* reduced-density amorphous InGaZnO4 (ρ = 5.53 g cm⁻³), O atom (bonded to 2 In, 1 Ga and 1 Zn; 3.09 Å from the defect) at an O vacancy holding one H (charge -1; as H on metal; the missing O was bonded to 2 In and 1 Zn; nearest metals Zn at 1.7 Å, In at 1.7 Å, In at 2.3 Å, Zn at 3.2 Å and In at 3.3 Å): LAK on r2SCAN geometries (remark: such values missed their lab check; a learned potential made the glass; metals trap two of the electrons, and in HSE06 such forms are almost never as stable as charge +1) ¹⁷O quadrupolar coupling constant C_Q -3.22 MHz
* amorphous In-Ga-Zn-O (In:Ga:Zn = 4:1:1), O atom (bonded to 4 In at 2.10 to 2.40 Å), pristine structure from quench run 3: HSE06 on r2SCAN geometries (remark: such values missed their lab check; a learned potential made the glass; the sign means little, as η is near 1) ¹⁷O quadrupolar coupling constant C_Q -3.05 MHz